First-principles data

formula & space group & system & method & remark & result & measured \\
\hline
rhombohedral Be₃B₂O₃N₂ & R3m & - & HSE06 & - & theoretical E_g (direct) 8.16 eV & - \\
monoclinic RhIrSi₂ & P2₁ & non-spin-polarized & r2SCAN & - & density 11.20 g/cc; atomisation energy per atom 6.19 eV per atom; electronic density of states at the Fermi level N(E_F) 0.078 per eV per atom & - \\
cubic TiV₇C₈ & Fm3̄m & - & r2SCAN & - & shear elastic modulus 226 GPa; Young's modulus (Y) 546 GPa & - \\
MgSc8(SH)6S10 & C2 & (20-1) surface & r2SCAN & - & surface formation energy 0.50 J/m2 & - \\
orthorhombic LaBO₃ & Pnma & - & r2SCAN & - & theoretical E_g (direct) 5.28 eV & - \\
monoclinic Rh₂CuBi₆ & Cm & - & r2SCAN & - & net magnetization 0.00 μB/atom & - \\
triclinic Tl₈Al₄Si₂Te₃Se₁₁ & P1 & - & r²SCAN+rVV10 & - & V/N 29.5 Å3/atom & - \\
tetragonal V₃Mn₅Si₁₆ & I4/mmm & - & r2SCAN & - & V/N 11.8 Å3/atom & - \\
orthorhombic CuHgBe₂AlTe₅ & C222 & - & HSE06 & - & theoretical E_gap 1.89 eV & - \\
monoclinic Li₂LaSiN₃ & C2/m & - & r2SCAN & - & V/N 14.1 Å3/atom & - \\
monoclinic GaV₃O₈ & Cm & - & r²SCAN+U+rVV10 & - & theoretical E_g (direct) 0.72 eV & - \\
monoclinic TiO₂ & C2/m & - & r2SCAN & - & density 3.78 g/cc; decomposition energy (negative if stable) 18 meV atom⁻¹; atomisation energy per atom 6.76 eV per atom & TiO2 (phase not stated): cohesive energy 6.47 eV per atom; TiO2 (rutile, P42/mnm): density 4260 kg/m³, or 4.26 g/cm³ (298 K) \\
tetragonal ZnMnTeO₆ & P4₂nm & - & r²SCAN+U & - & bulk modulus B 201 GPa & - \\
hexagonal InAl₃P₄ (101̄0) & P6₃mc & - & r2SCAN & - & surface formation energy 0.81 J/m2 & - \\
rhombohedral Fe₃Co₃As & R3̄m & - & PBEsol & - & maximum magnetic moment on an individual atom 2.69 μB; magnetization 1.66 T; Fermi-level spin polarization magnitude 51 %; energy advantage of parallel spin alignment over the best alternative arrangement 116 meV per magnetic atom & - \\
Cd2Be3Se4S & P21 & - & r²SCAN+rVV10 & - & net magnetization 0.00 μB/atom & - \\
tetragonal Zn₄(O₂)(SeO₄)₃ (112) & I4̄ & - & r2SCAN & perhaps lowered by a distortion & surface formation energy 0.45 J/m2 & - \\
TiAl3-type NbGa₃ (112) & - & - & r2SCAN & - & ΔE_H* (r2SCAN) -0.30 eV & - \\
antiperovskite Ca₃SnO & Pm3̄m & - & r²SCAN+rVV10 & - & surface energy γ of the (001) face with its energetically favored termination 1.13 J/m2 & - \\
Zn4PoSe3 & I-42m & - & r2SCAN & - & E_f -0.69 eV per atom & - \\
orthorhombic IrGeAs & Pmn2₁ & - & r2SCAN & - & net magnetization 0.00 μB/atom & - \\
monoclinic TlNbO₄ & C2/c & - & r2SCAN & - & E_f -1.99 eV per atom & - \\
Zr3Bi2P2 & R-3m & - & r²SCAN+D4 & - & density 7.58 g/cc; decomposition energy (negative if stable) 97 meV atom⁻¹; electronic density of states at the Fermi level N(E_F) 0.62 per eV per atom & - \\
orthorhombic Fe₂PdAl₂B₂ & Cmmm & - & r2SCAN & - & net magnetization 0.00 μB/atom & - \\